Mg substituting for In in InAs (1 of 16 replaced) was studied in PBEsol, where its a-axis length equals 6.069 Å, its doped-site bond distance d$_{avg}$, averaged over the 4 nearest neighbours equals 2.592 Å and its per-atom volume change ΔV/V$_0$ equals -0.451 %.

the (110) TiWSi$_4$ surface (F222) (film 4.0 angstroms in thickness) was studied in optB88-vdW, where its WF equals 4.32 eV.

the (11-20) Zn$_3$SeTe$_2$ surface (P3m1) (film 8.4 angstroms in thickness) was studied in PBEsol, where its EA equals 3.60 eV.

Within PBEsol, the (11-20) In$_3$Al$_2$P$_3$As$_2$ surface (R3m) (film 8.2 angstroms in thickness) is found to have a computed minimum direct band gap of 1.489 eV.

Within PBE, the (11-20) AlN surface (film 9.4 angstroms in thickness) is found to have an EA of 2.87 eV. Experimentally, AlN (P63mc) has an electron affinity of 1.9 eV.

Within PBE, the (010) In$_4$NPAs$_2$ surface (Cm) (film 4.1 angstroms in thickness) is found to have a surface energy per unit area of 0.36 J/m2.

AlInS3 (R3c) was studied in MACE-MPA-0 (machine-learned potential), where its polycrystalline shear modulus in the Voigt-Reuss-Hill approximation equals 31.62 GPa, its VRH-averaged elastic modulus E equals 83.90 GPa, its highest Γ-point phonon frequency of the simulation cell equals 329.4 1/cm, its alloy formation enthalpy from the R-3c parent compounds Al$_2$S$_3$ and In$_2$S$_3$ equals 28.93 meV atom⁻¹, its Poisson's ratio (Hill) equals 0.327 and its longitudinal sound velocity v$_l$ (polycrystalline) equals 5.553 km s⁻¹.

Sr substituting for Cs in CsMnI$_3$ (P6$_3$/mmc) (1 of 6 replaced) was studied in PBEsol (remark: doubtful), where its total magnetization of the cell equals 0.065 μB and its maximum site-projected spin moment equals 4.254 μB.

Within GFN1-xTB (tight binding), Al substituting for Si in ordered Ge$_{0.75}$Si$_{0.25}$ (P-6m2) (1 of 8 replaced) is found to have a computed E$_{gap}$ (HOMO-LUMO) of 0.000 eV.

the (111) L12 MgAg$_3$ surface (film 4.7 angstroms in thickness) was studied in r2SCAN (remark: doubtful), where its WF equals 4.08 eV.

A free-standing 2D crystal of Hf$_3$ZrSe$_7$Te was studied in PBEsol, where its heat of formation equals -1.25 eV atom⁻¹.

Sb substituting for Cd (site 2 of 4) in ordered CdSe$_{0.75}$Te$_{0.25}$ (P3m1) (1 of 16 replaced) was studied in r2SCAN, where its a-axis length equals 4.414 Å, its c equals 14.70 Å, its doped-site bond distance d$_{avg}$, averaged over the 4 nearest neighbours equals 2.992 Å and its per-atom volume change ΔV/V$_0$ equals 1.778 %.